First-principles data

We ran DFT-LDA on Co3Pt5 (space group Cmmm) (no spin) and found that its mean density of states in a window of roughly ±0.4 eV centred on EF is 2.043 states/eV per atom.